Calculated properties

MoNb10 in C2/m, P = 4 GPa | HSE06 | calculated band gap E_g 0.00 eV